First-principles data

When Mo3WO12 in Cm (+2.4% biaxial strain parallel to (001)) is calculated with DFT-PBEsol (remark: doubtful: two programs disagree under PBEsol), the mean in-plane stress, positive in tension is 1.958 GPa.
We ran DFT-PBEsol on TiTa2Ru in I4/mmm and found that its bulk modulus is 214 GPa.
We ran SevenNet-0 (machine-learned potential) on AlGeP in R3m (remark: without LO-TO splitting) and found that its top optical phonon is 392 cm⁻¹.
When Mg3ZnO4 in Cmmm (+2% biaxial strain parallel to (001)) is calculated with SCAN+rVV10, the volume is 9.5 Å³ per atom.
When GeZr2O6 in Cm is calculated with DFT-r2SCAN, the mean electronic relative permittivity is 4.303 and the long-wavelength refractive index (mean over directions) is 2.074.
We ran DFT-PBEsol on MgHg6Te7 in R3m (+0.8% uniaxial strain along [0001]) and found that its volume is 34.5 Å³ per atom.
We ran DFT-PBEsol on Ca2HfSnO6 in C2/m and found that its bulk modulus is 167 GPa.
When MgHfPt4Zn2 in P4/mmm is calculated with DFT-r2SCAN, the energy of formation is -0.86 eV per atom.
When InSb-IV in Cmcm is calculated with DFT-HSE06, the calculated band gap is 0.00 eV. As measured, InSb (ZnS type, F-43m) has a band gap of 0.17 eV (298 K).
When V3Nb3Pt2 in R32 is calculated with DFT-PBEsol (remark: doubtful), the resistivity from phonons at 300 K (in the basal plane) is 240.4 μΩ cm, the resistivity from phonons at 300 K (along c) is 231.5 μΩ cm, the electron-phonon coupling constant λ is 1.816 and the electrons' mean free path at 300 K is 0.705 nm.
We ran HSE06+BSE on Sr2ZnO2Br2 in C2/m (+1% biaxial strain in the (100) plane) and found that its refractive index at 589 nm with excitons is 2.049.
When CaMg2Se3 in Immm is calculated with MACE-MPA-0 (machine-learned potential), the lowest optical phonon at the zone centre (negative if imaginary) is 75.42 cm⁻¹.